First-principles data

LiFeTi2O6 (space group R3) by r2SCAN+U, at 0 K, by one route -> spontaneous polarization 99.4 μC/cm²
Sr<sub>3</sub>Pb<sub>2</sub>Ti<sub>6</sub>SnO<sub>18</sub> (space group Cm, #8) by r2SCAN, at 0 K, by one route -> spontaneous polarization 110.4 μC/cm²
wurtzite ZnO (space group P63mc) by r2SCAN, at 0 K, by one route -> spontaneous polarization 84.7 μC/cm²
ordered Cd<sub>0.5</sub>Zn<sub>0.5</sub>O (space group Pmc2<sub>1</sub>, #26) by r2SCAN, at 0 K, by one route -> spontaneous polarization 61.1 μC/cm²
ZnMnTi2O6 (space group R3, no. 146) by r2SCAN+U, at 0 K, by one route -> spontaneous polarization 118.6 μC/cm²
tetragonal TiSnO<sub>3</sub> by r2SCAN+U, at 0 K, by one route -> spontaneous polarization 148.0 μC/cm²
Sn<sub>5</sub>P<sub>12</sub>S<sub>5</sub> (space group Pm, #6) by r2SCAN+rVV10, at 0 K, by one route -> spontaneous polarization 34.0 μC/cm²
RbBiF<sub>4</sub> (space group Ama2, #40) by r2SCAN, at 0 K, by one route -> spontaneous polarization 32.5 μC/cm²
BaPb<sub>3</sub>Fe<sub>2</sub>Nb<sub>2</sub>O<sub>12</sub> (space group Aem2, #39) by r2SCAN+U, at 0 K, by one route -> spontaneous polarization 55.5 μC/cm²
ZnTiO<sub>3</sub> (space group C2/m, #12) by r2SCAN, at 0 K, by one route -> spontaneous polarization 0 μC/cm²
Bi4Fe3CrO12 (space group P1) by r2SCAN, at 0 K, by one route -> spontaneous polarization 77.2 μC/cm²
LiScTi<sub>2</sub>O<sub>6</sub> (space group R3, #146) by r2SCAN, at 0 K, by one route -> spontaneous polarization 96.7 μC/cm²
CuInSn<sub>2</sub>S<sub>4</sub> (space group P2<sub>1</sub>, #4) by r2SCAN+rVV10, at 0 K, by one route -> spontaneous polarization 55.6 μC/cm²
RbPbF<sub>3</sub> (space group R3c, #161) by r2SCAN, at 0 K, by one route -> spontaneous polarization 0.3 μC/cm²
NbSe<sub>2</sub>I<sub>2</sub> (space group C2/m, #12) by r2SCAN+D4, at 0 K, by one route -> spontaneous polarization 0 μC/cm²
NbSI<sub>2</sub> (space group P1, #1) by r2SCAN+D4, at 0 K, by one route -> spontaneous polarization 38.8 μC/cm²